1. monoclinic hafnium oxide (P21/c, no. 14), (C_O–Sr_Hf) defect complex, C1-symmetric defect at the 3-fold O site, q = -1: RPBE at r2SCAN's lattice C–O bond length at the defect 1.476 angstrom
2. alpha-quartz silica, (C_Si–C_Si) defect complex, charge state +1, C1 symmetry: r2SCAN meta-GGA minimum C-O bond distance at the defect site 1.203 angstrom, ⟨d(C–O)⟩ (3 neighbors, defect C with the larger minimum C–O distance) 1.280 angstrom, total spin magnetic moment 1 Bohr magnetons